Sn (Imma) | PBE | ρ_calc: 6.993 g/cc | average nearest-neighbour interatomic distance: 3.074 Å | lattice constant a: 5.764 Å | cell length b: 6.081 Å | c lattice constant: 3.217 Å | average distance from the Sn site to its 6 nearest neighbors: 3.132 Å [observed: Sn (phase not stated): density = 7.3 g/cm³ (293 K, higher of two allotrope values)]
PtPd5 (Pmmm) | PBE | ρ_calc: 13.13 g/cc | average nearest-neighbour interatomic distance: 2.784 Å | lattice constant a: 2.784 Å | cell length b: 3.946 Å | c lattice constant: 8.368 Å | average distance from the Pd site to its 12 nearest neighbors: 2.788 Å
La2ScFeO6 (P4/mmm) | LDA | ρ_calc: 6.779 g/cc | average nearest-neighbour interatomic distance: 2.060 Å | lattice constant a: 3.891 Å | c lattice constant: 7.681 Å | average distance from the Fe site to its 6 nearest neighbors: 1.907 Å
HfTiSe4 (Pmmn), at 5 GPa | PBE | ρ_calc: 6.626 g/cc | average nearest-neighbour interatomic distance: 2.521 Å | average distance from the Se site to its 2 nearest neighbors: 2.547 Å
Na2MnO3 (C2/m) | PBE (remark: not the ground state) | ρ_calc: 3.852 g/cc | average nearest-neighbour interatomic distance: 2.056 Å | lattice constant a: 5.247 Å | cell length b: 9.097 Å | c lattice constant: 5.675 Å | conventional unit-cell parameter β: 108.6 deg
Al3As2P (P3m1) | PBEsol | ρ_calc: 3.282 g/cc | average nearest-neighbour interatomic distance: 2.413 Å | lattice constant a: 3.967 Å | c lattice constant: 9.719 Å | average distance from the Al site to its 4 nearest neighbors: 2.430 Å
Ag2PbSnS5 (P3m1) | rev-vdW-DF2 | ρ_calc: 6.153 g/cc | average nearest-neighbour interatomic distance: 2.647 Å | lattice constant a: 3.834 Å | c lattice constant: 14.88 Å | average distance from the Ag site to its 6 nearest neighbors: 2.651 Å
TaV2CN2 (Amm2) | PBE | ρ_calc: 9.253 g/cc | average nearest-neighbour interatomic distance: 2.129 Å | lattice constant a: 2.739 Å | cell length b: 8.575 Å | c lattice constant: 4.933 Å | average distance from the V site to its 6 nearest neighbors: 2.122 Å
Ca2ZrTeO6 (C2/m) | PBE | ρ_calc: 4.715 g/cc | average nearest-neighbour interatomic distance: 2.161 Å | lattice constant a: 10.01 Å | cell length b: 5.869 Å | c lattice constant: 5.763 Å | conventional unit-cell parameter β: 124.7 deg
PtCoGeSi (Pmn21) | PBEsol | ρ_calc: 10.65 g/cc | average nearest-neighbour interatomic distance: 2.343 Å | lattice constant a: 3.486 Å | cell length b: 5.313 Å | c lattice constant: 5.972 Å | average distance from the Co site to its 10 nearest neighbors: 2.593 Å
cubic perovskite BaMoO3 (Pm-3m) | PBEsol | ρ_calc: 7.237 g/cc | average nearest-neighbour interatomic distance: 2.172 Å | lattice constant a: 4.011 Å | average distance from the Mo site to its 6 nearest neighbors: 2.006 Å [observed: density = 7.079 g/cm³ (perovskite type, X-ray cell volume), a = 4.04 Å (perovskite type)]
Zn2HfO4 (Fd-3m) | PBE | ρ_calc: 7.356 g/cc | average nearest-neighbour interatomic distance: 2.030 Å | lattice constant a: 8.768 Å | average distance from the Hf site to its 4 nearest neighbors: 1.985 Å
HfSnTi2O8 (P2) | PBE | ρ_calc: 5.540 g/cc | average nearest-neighbour interatomic distance: 1.963 Å | lattice constant a: 5.497 Å | cell length b: 5.507 Å | c lattice constant: 5.827 Å | conventional unit-cell parameter β: 117.7 deg
PdAuAg6In4 (Cm) | PBEsol | ρ_calc: 10.86 g/cc | average nearest-neighbour interatomic distance: 2.857 Å | lattice constant a: 10.11 Å | cell length b: 9.630 Å | c lattice constant: 5.090 Å | conventional unit-cell parameter β: 119.5 deg
SnGe3S4 (Pm) | rev-vdW-DF2 | ρ_calc: 4.415 g/cc | average nearest-neighbour interatomic distance: 2.481 Å | lattice constant a: 4.307 Å | cell length b: 3.767 Å | c lattice constant: 10.78 Å | conventional unit-cell parameter β: 90.18 deg
B6N5Sb (Cm) | r2SCAN | ρ_calc: 4.412 g/cc | average nearest-neighbour interatomic distance: 1.612 Å | lattice constant a: 9.691 Å | cell length b: 2.629 Å | c lattice constant: 8.064 Å | conventional unit-cell parameter β: 109.9 deg
K2SnAs2 (Ibam) | r2SCAN | ρ_calc: 3.390 g/cc | average nearest-neighbour interatomic distance: 2.933 Å | lattice constant a: 7.254 Å | cell length b: 13.52 Å | c lattice constant: 6.926 Å | average distance from the K site to its 10 nearest neighbors: 3.711 Å
Ir5CoSi2Ge (Pm) | PBEsol | ρ_calc: 15.61 g/cc | average nearest-neighbour interatomic distance: 2.360 Å | lattice constant a: 6.008 Å | cell length b: 3.724 Å | c lattice constant: 6.120 Å | conventional unit-cell parameter β: 116.8 deg
AgCuAsS3 (Cc) | PBE | ρ_calc: 4.561 g/cc | average nearest-neighbour interatomic distance: 2.324 Å | lattice constant a: 6.658 Å | cell length b: 11.03 Å | c lattice constant: 7.521 Å | conventional unit-cell parameter β: 115.4 deg
Rb2SbNbO6 (Fm-3m) | r2SCAN | ρ_calc: 6.120 g/cc | average nearest-neighbour interatomic distance: 2.179 Å | lattice constant a: 8.055 Å | average distance from the Sb site to its 6 nearest neighbors: 2.017 Å
fluorite-type GeO2 | PBE (remark: doubtful) | ρ_calc: 6.207 g/cc [observed: GeO2 (tetragonal, P42/mnm): density = 6.3 g/cm³]
Fe5Co2Pd2Pt (Amm2) | PBEsol | ρ_calc: 10.69 g/cc | average nearest-neighbour interatomic distance: 2.468 Å | lattice constant a: 2.720 Å | cell length b: 4.186 Å | c lattice constant: 21.96 Å | average distance from the Pt site to its 12 nearest neighbors: 2.628 Å
Sn2Pt2S7Se (P3m1) | rev-vdW-DF2 | ρ_calc: 6.136 g/cc | average nearest-neighbour interatomic distance: 2.510 Å | lattice constant a: 3.648 Å | c lattice constant: 21.86 Å | average distance from the Pt site to its 6 nearest neighbors: 2.418 Å
ScPd (Pm-3m) | PBEsol | ρ_calc: 7.210 g/cc | average nearest-neighbour interatomic distance: 2.829 Å | lattice constant a: 3.267 Å | average distance from the Sc site to its 8 nearest neighbors: 2.829 Å [observed: a = 3.282 Å (CsCl type)]
PbGe (P63mc) | r2SCAN | ρ_calc: 7.307 g/cc | average nearest-neighbour interatomic distance: 2.739 Å | lattice constant a: 4.468 Å | c lattice constant: 7.355 Å | average distance from the Pb site to its 4 nearest neighbors: 2.744 Å
LuMg3 (Pm-3m) | PBE | ρ_calc: 4.191 g/cc | average nearest-neighbour interatomic distance: 3.263 Å | lattice constant a: 4.614 Å | average distance from the Mg site to its 12 nearest neighbors: 3.263 Å
Ni3Au3Sn2 (Pm) | r2SCAN | ρ_calc: 13.16 g/cc | average nearest-neighbour interatomic distance: 2.637 Å | cell length b: 4.327 Å | c lattice constant: 5.482 Å | conventional unit-cell parameter β: 92.05 deg | average distance from the Au site to its first coordination shell: 2.963 Å
BaTaO3 (Pm-3m), -3% (001) biaxial strain | PBEsol | ρ_calc: 9.332 g/cc | average nearest-neighbour interatomic distance: 2.164 Å | shortest Ta nearest-neighbour distance: 1.980 Å | maximum distance from Ta to its first-shell neighbors: 2.078 Å | lattice strain Δd/d_0 of the (001) planes: 1.780 %
MgCu2HfO4 (P-6m2) | PBE | ρ_calc: 6.583 g/cc | average nearest-neighbour interatomic distance: 2.064 Å | lattice constant a: 3.641 Å | c lattice constant: 8.653 Å | average distance from the Hf site to its 5 nearest neighbors: 2.087 Å
PbAl2TiO6 (R32) | r2SCAN | ρ_calc: 6.529 g/cc | average nearest-neighbour interatomic distance: 1.916 Å | lattice constant a: 5.226 Å | c lattice constant: 13.07 Å | average distance from the Ti site to its 3 nearest neighbors: 1.909 Å
Ta2Br (C2/m) | r2SCAN | ρ_calc: 12.61 g/cc | average nearest-neighbour interatomic distance: 2.681 Å | lattice constant a: 5.174 Å | cell length b: 3.427 Å | c lattice constant: 6.590 Å | conventional unit-cell parameter β: 95.22 deg
Ta2NbC3 (P-6) | PBE | ρ_calc: 11.10 g/cc | average nearest-neighbour interatomic distance: 2.170 Å | lattice constant a: 5.302 Å | c lattice constant: 3.016 Å | average distance from the C site to its 5 nearest neighbors: 2.195 Å